Simulation summary

We ran r2SCAN+SOC on TaAs2 in P4/nmm and found that its density of states within about 0.2 eV of the Fermi energy is 0.358 states/eV per atom.
When TiVN in P4/mmm (on the lattice of TiTaN) is calculated with SCAN+rVV10, the density of states within about 0.2 eV of the Fermi energy is 0.427 states/eV per atom and the average Fermi velocity is 2.645 10⁵ m/s.
When intermetallic NiAu₇ in Fm3̄m is calculated with LAK, the density of states within about 0.2 eV of the Fermi energy is 0.339 states/eV per atom.
When intermetallic Ta₃PdZn₂ in P4/mmm is calculated with SCAN, the density of states within about 0.2 eV of the Fermi energy is 0.512 states/eV per atom.
When intermetallic PdCuZnAl in P4mm is calculated with r2SCAN, the density of states within about 0.2 eV of the Fermi energy is 0.269 states/eV per atom, the average Fermi velocity is 10.26 10⁵ m/s, the unscreened plasma energy averaged over polarisation directions is 7.996 eV, the ωp (basal plane) is 8.093 eV, the free-carrier plasma energy in the c direction is 7.797 eV and the direction-averaged resistivity scaling figure of merit (ρ0λ) is 8.656 10⁻¹⁶ Ω m².
We ran LDA on the scandium germanide ScGe in Cmcm and found that its density of states within about 0.2 eV of the Fermi energy is 0.498 states/eV per atom and its average Fermi velocity is 4.488 10⁵ m/s.
When Pb2AsI in R-3m is calculated with r2SCAN, the density of states within about 0.2 eV of the Fermi energy is 0.033 states/eV per atom.
We ran HSE06 on intermetallic NbAu in P4/mmm and found that its density of states within about 0.2 eV of the Fermi energy is 0.579 states/eV per atom, its average Fermi velocity is 6.952 10⁵ m/s, its Voigt–Reuss–Hill shear modulus is 78.78 GPa, its Hill Young's modulus EH is 208.3 GPa, its elastic constant C11 is 289.5 GPa and its elastic constant C12 is 130.9 GPa.
We ran HSE06 on the zinc nitride ZnN in F4̄3m and found that its density of states within about 0.2 eV of the Fermi energy is 0.653 states/eV per atom and its average Fermi velocity is 5.392 10⁵ m/s.
We ran HSEsol on ordered Mg₀.₅Hg₁.₅La in P4/mmm and found that its density of states within about 0.2 eV of the Fermi energy is 0.686 states/eV per atom.
We ran optB88-vdW on intermetallic RuPt₂Zn in P4/mmm and found that its density of states within about 0.2 eV of the Fermi energy is 0.991 states/eV per atom and its average Fermi velocity is 3.549 10⁵ m/s.
We ran LDA (VWN) on intermetallic Cu₂Ga₃ in P3̄m1 (+1.5% axial strain in the [0001] direction) and found that its density of states within about 0.2 eV of the Fermi energy is 0.370 states/eV per atom.
When the strontium lanthanum silver germanide SrLaAg₂Ge₂ in P3̄m1 is calculated with optB86b-vdW, the density of states within about 0.2 eV of the Fermi energy is 0.668 states/eV per atom.
We ran WC on the copper gallium germanide CuGaGe in P4/nmm and found that its density of states within about 0.2 eV of the Fermi energy is 0.376 states/eV per atom.
When Sn3Si7 in I-4m2 (-1.5% biaxial strain in the (001) plane) is calculated with r2SCAN, the density of states within about 0.2 eV of the Fermi energy is 0.116 states/eV per atom, the E(ε) − E(0) is 4.672 meV per atom and the half-trace of the in-plane stress tensor (compression negative) is -2.096 GPa.
We ran PBEsol on intermetallic Sc₃Ru₂Al in P4/mmm and found that its density of states within about 0.2 eV of the Fermi energy is 0.514 states/eV per atom, its Voigt–Reuss–Hill shear modulus is 57.82 GPa, its Hill Young's modulus EH is 149.6 GPa, its elastic constant C11 is 218.0 GPa, its elastic constant C12 is 79.15 GPa and its elastic constant C13 is 86.81 GPa.
We ran PBEsol on intermetallic LaYGa₂Al₂ in P3̄m1 and found that its density of states within about 0.2 eV of the Fermi energy is 0.669 states/eV per atom, its Voigt–Reuss–Hill shear modulus is 50.29 GPa, its Hill Young's modulus EH is 121.9 GPa, its elastic constant C11 is 168.1 GPa, its elastic constant C12 is 42.21 GPa and its elastic constant C13 is 48.31 GPa.
We ran r2SCAN+rVV10 on the titanium sulfide TiS in P6̄m2 and found that its density of states within about 0.2 eV of the Fermi energy is 0.161 states/eV per atom and its average Fermi velocity is 2.396 10⁵ m/s.
When intermetallic Ag₄NiAu in P4/mmm is calculated with PBEsol, the density of states within about 0.2 eV of the Fermi energy is 0.457 states/eV per atom, the Voigt–Reuss–Hill shear modulus is 39.44 GPa, the Hill Young's modulus EH is 108.2 GPa, the elastic constant C11 is 195.4 GPa, the elastic constant C12 is 99.78 GPa and the elastic constant C13 is 129.2 GPa.
We ran HSE06 on intermetallic MgLa₂Al in P4/mmm and found that its density of states within about 0.2 eV of the Fermi energy is 0.715 states/eV per atom and its average Fermi velocity is 2.790 10⁵ m/s.
We ran HSE06 on intermetallic MgTiIrPt in I4̄m2 and found that its density of states within about 0.2 eV of the Fermi energy is 0.221 states/eV per atom and its average Fermi velocity is 8.092 10⁵ m/s.
We ran HISS+SOC on Mo₂NbSe₂Te₄ in P3m1 ((0001)-plane biaxial strain: -3%) and found that its density of states within about 0.2 eV of the Fermi energy is 0.309 states/eV per atom.
We ran r2SCAN on intermetallic MgIrZn₂ in I4/mmm and found that its density of states within about 0.2 eV of the Fermi energy is 0.333 states/eV per atom, its average Fermi velocity is 7.236 10⁵ m/s, its unscreened plasma energy averaged over polarisation directions is 5.967 eV, its ωp (basal plane) is 6.067 eV, its free-carrier plasma energy in the c direction is 5.761 eV and its direction-averaged resistivity scaling figure of merit (ρ0λ) is 10.89 10⁻¹⁶ Ω m².
When intermetallic Ag₃CuPd₂Sn₂ in Amm2 is calculated with PBEsol, the density of states within about 0.2 eV of the Fermi energy is 0.349 states/eV per atom, the Voigt–Reuss–Hill shear modulus is 32.90 GPa, the Hill Young's modulus EH is 90.99 GPa, the Poisson's ratio (Voigt–Reuss–Hill average) is 0.383, the speed of sound (longitudinal, polycrystalline) is 4.062 km s⁻¹ and the S-wave velocity of the polycrystalline material is 1.770 km s⁻¹.